{"formula": "MnCoS", "sg": "F4̄3m, no. 216", "xc": "DFT (PBEsol)", "volume [Å³/atom]": 12.7}
{"formula": "Ga2PAs", "sg": "Ima2", "xc": "r2SCAN+D3(BJ)", "remark": "doubtful: it includes the strain energy of another functional's geometry", "energy of formation [eV/atom]": -0.47}
{"formula": "HfMo₃N₄", "sg": "P3̄m1, no. 164", "xc": "SevenNet-0 (machine-learned potential)", "shear modulus (Hill average) [GPa]": 119.4, "Young's modulus (Hill average) [GPa]": 322.1, "elastic constant C11 [GPa]": 452.3, "elastic constant C12 [GPa]": 245.3, "elastic constant C13 [GPa]": 279.0, "elastic constant C33 [GPa]": 809.5}
{"formula": "Co₂CuIn", "sg": "P3m1, no. 156", "xc": "PET-OMat-S (machine-learned potential)", "energy of formation [eV/atom]": 0.38}
{"formula": "In₂GaAlSb₄", "sg": "Fmm2, no. 42", "case": "under biaxial strain of +1.5% in the (001) plane, other dimensions fixed", "xc": "MACE-MPA-0+D3(BJ) (machine-learned potential)", "energy relative to the unstrained cell [meV/atom]": 4.652, "mean in-plane stress, positive in tension [GPa]": 1.521}
{"formula": "LiMgAlF₆", "sg": "P312, no. 149", "xc": "GW (G0W0@PBEsol)", "calculated band gap [eV]": 12.25}
{"formula": "MnFe₂CoNi₈", "sg": "C2/m, no. 12", "xc": "MEAM (force field)", "bulk modulus [GPa]": 185}
{"formula": "yellow InI₃", "case": "(001) in-plane biaxial strain of +1.5%", "xc": "PET-MAD-S 1.6+D3(BJ) (machine-learned potential)", "energy relative to the unstrained cell [meV/atom]": 0.785, "mean in-plane stress, positive in tension [GPa]": 0.184}
{"formula": "HfVO₄", "sg": "Pc, no. 7", "case": "FM", "xc": "r2SCAN meta-GGA", "largest spin moment on one atom [μB]": 0.787}
{"formula": "C15 ScIr2", "sg": "Fd-3m", "xc": "PET-OMat-S (machine-learned potential)", "longitudinal speed of sound in a polycrystal [km/s]": 4.908, "transverse speed of sound in a polycrystal [km/s]": 2.620, "elastic Debye temperature [K]": 339.4}
{"formula": "Cu₃Al", "sg": "Pmmn, no. 59", "case": "(001) in-plane biaxial strain of -1%", "xc": "EAM (force field)", "remark": "doubtful: it relaxed to a cell whose proportions differ from the given one's by over 8%", "volume [Å³/atom]": 11.6}
{"formula": "Al₃AsSb₂", "sg": "Imm2, no. 44", "case": "(001) in-plane biaxial strain of +2.4%", "xc": "DFT-LDA", "longest distance from Sb to its first shell of neighbours [Å]": 2.678, "strain normal to the (001) plane [%]": -2.549}